Formula  Symmetry  Theory  Remark  Mixing energy relative to Cd<sub>6</sub>SnO<sub>8</sub> and Zn<sub>6</sub>SnO<sub>8</sub> in the Fm-3m structure [meV atom⁻¹]
CdO<sub>8</sub>SnZn<sub>5</sub>  No. 71  HSE06  doubtful: the cell and its end members may not have kept one structure  27.05